| crystal | case | theory | remark | result |
|---|---|---|---|---|
| Cl substituting for Si at the (114)[1-10] symmetric tilt grain boundary in C11b MoSi2 | substituting for Si 0.3 Å from the boundary plane, one solute atom per 0.81 nm² | DFT (r2SCAN) | not checked against measurements; the solute relaxes over 1 Å off that site | segregation energy relative to a substitutional site in bulk MoSi<sub>2</sub> (negative = favorable segregation) -1.36 eV |
| Mo substituting for Si at the tetragonal MoSi<sub>2</sub>(110)/N-terminated TiN(111) coincidence interface | antisite coverage of 1 per 0.71 nm², lattice matching 4:9 (surface cells), θ = 0.1°, ε(TiN) = 0.9%, 0.6% | RPBE | not checked against measurements; an idealized interface, with no sites tried inside the TiN; the antisite atom relaxes over 1 Å off that site | lowest segregation energy, referenced to a substitutional site in bulk MoSi<sub>2</sub> (negative values favour segregation) -3.14 eV |
| S substituting for Mo at the metastable form of the coincidence interface of tetragonal MoSi2(110) with O-terminated α-quartz SiO2(0001) | one solute atom per 1.59 nm², with SiO<sub>2</sub> strained 4.4% and 4% to fit a 9:7 surface-cell match at 19° rotation | RPBE | not checked against measurements; an idealized interface, with no sites tried inside the SiO2; the partner has distorted; the clean interface may be only metastable; the solute relaxes over 1 Å off that site | lowest segregation energy, referenced to a substitutional site in bulk MoSi<sub>2</sub> (negative values favour segregation) -6.12 eV |
| S substituting for Mo at the coincidence interface of tetragonal MoSi2(110) with β-Si3N4(0001) | one solute atom per 0.53 nm², with Si<sub>3</sub>N<sub>4</sub> strained 3.1% and 2.8% to fit a 3:1 surface-cell match at 29.9° rotation | RPBE | not checked against measurements; an idealized interface, with no sites tried inside the Si3N4 | lowest segregation energy, referenced to a substitutional site in bulk MoSi<sub>2</sub> (negative values favour segregation) -4.59 eV |